First-principles data

With HSE06 ΔSCF on r²SCAN+rVV10 geometries, we obtain for a C atom (bonded to H, N and C) of intact adsorbed pyrrole on dehydrated a-SiO2 (strained, exposed Si sites, 1.4 free OH nm⁻²) (θ = 0.69 nm⁻²) (remark: not checked against measurements; one small patch, and a learned potential made the glass; the surface is metastable, as it has a lower form; less sure, as electrons probably drifted into a level that the hole pulls down) a core-level C 1s binding-energy shift (relative to C bonded to H, N and C in gaseous pyrrole) of 2.06 eV. With HSE06 (relaxed in HSE06), we obtain for a single N-for-O substitution in an amorphous oxide with cation composition In:Ga:Zn = 1:4:1 (on a fourfold-coordinated O site with Ga (1.85, 1.90, 2.13 Å) and Zn (2.20 Å) neighbors in the pristine host) (remark: a learned potential made the glass; not checked against measurements, and a related check on crystals missed; one site in one model; includes a lasting rearrangement of the glass) a donor level (+1/0) below Ec of 0.60 eV, a transition level (+1/-1) above Ev of 2.03 eV and a donor level (+1/0) above Ev of 2.30 eV. With transition-state theory on rev-vdW-DF2//r²SCAN+rVV10, we obtain for the reaction [C7H5O]* + Hf(NMe2)4 → NMe2* + [C7H5O]Hf(NMe2)3* (Hf(NMe2)4 = tetrakis(dimethylamido)hafnium) at a full inhibitor layer of benzaldehyde (bound by benzaldehyde → C7H5O* + ½ H2; 2.5 per nm²) on Ru (0001), bare (in-plane cell area 1.57 nm², pressure of the gas 10 Pa) (remark: not checked against measurements; from a constrained structure, not a true saddle; the final products' energy is unknown; with estimated vibrations) a log₁₀ of the net reaction rate per surface site (s⁻¹) at 150 °C, side reactions ignored of -25.8, a log₁₀ of the net reaction rate per surface site (s⁻¹) at 250 °C, side reactions ignored of -22.1 and a log₁₀ of the net reaction rate per surface site (s⁻¹) at 350 °C, side reactions ignored of -19.6. Calculations on an ordered monolayer of the sulfonic acid C6H6O3S (R-SO3H → RSO3* + H*, R = phenyl, H* on a surface anion) on bare Cu2O(111) surface with rev-vdW-DF2 (remark: this kind of calculation missed its lab check; a non-stoichiometric surface may be more stable; at one density or more, not every molecule is bonded to the surface; at one density or more, protons moved, so the layer isn't quite the equation's product; at one density or more, includes a rearrangement of the surface) yield a packing density with the lower energy per molecule (3.23 vs. 4.84) of 3.23 molecules/nm².